DFT results

Calculations on Zn_In in tetragonal ordered In0.5Al0.5P (space group P-4m2) with DFT-r2SCAN yield a Bader charge of the Zn atom (defect charge 0) of 0.67 e and a Bader charge of the Zn atom (defect charge -1) of 0.68 e.